Simulation summary

1. amorphous InGaZnO$_{4}$ generated with a cooling rate of 3 K/ps, O atom (bonded to 1 In, 1 Ga and 1 Zn; to 2 In, 1 Ga and 1 Zn without the defect; 3.58 Å from the defect) at interstitial H (charge -1; as a hydroxyl; nearest metals Ga at 2.4 Å, In at 2.6 Å, Ga at 2.7 Å, Ga at 2.9 Å and Zn at 3.1 Å): HSE06 on r²SCAN geometries (remark: such values missed their lab check; a learned potential made the glass; metals trap two of the electrons, and in HSE06 such forms are almost never as stable as charge +1) ¹⁷O quadrupolar coupling constant C_Q 5.25 MHz